Calculated properties

Crystal & Case & Functional & Remark & Mean harmonic wavenumber weighted by IR intensity [1/cm] \\
\hline
α-cristobalite SiO2(101) surface with 4.9 single silanol groups per nm² & band of the Si-O stretch of OH bonded to Si (mixed with the bend of OH bonded to Si; motion of the slab's own bonds; the lower in wavenumber of 2 such; 2 modes per cell) at the reacting site after the step O-Ru(C5H5)* + H2O + H2O → O-Ru(OH)* + CpH + H2O (earlier: RuCp2 binds at O-H and loses Cp as CpH), 1.6 nm² surface cell & DFT-PBEsol & such values missed their lab check in r2SCAN+rVV10; the product may have lower forms & 873 \\